First-principles data

## P at the coincidence interface of Ru(0001) with TiN(001), one solute atom per 1.01 nm², matched at 16:11 surface cells, rotated by 4.3°, TiN strained by 3.1% and -0.2%
r2SCAN results
remark: not checked against measurements; an idealized interface, with no sites tried inside the TiN
surface segregation energy, substitutional solute in bulk Ru to the Ru fracture surface, negative if bound: -2.70 eV

## zinc at the coincidence-site-lattice interface between ruthenium (0001) and titanium (0001), 1 solute per 1.01 nm², 16:13 surface unit cell match, twist angle 13.9°, Ti strain 2.2% and 2.2%
r2SCAN results
remark: not checked against measurements; an idealized interface, with no sites tried inside the Ti; the conductor would break within itself first
solute segregation energy from a bulk Ru substitutional site to the Ti fracture surface (negative = favourable): -0.59 eV

## V at the (10-12)[1-210] symmetric tilt grain boundary of hcp Ru, one impurity atom per 0.69 nm²
r2SCAN results
remark: not checked against measurements
E_seg^FS (substitutional site in bulk Ru → as-cleaved surface site, negative = bound): -0.09 eV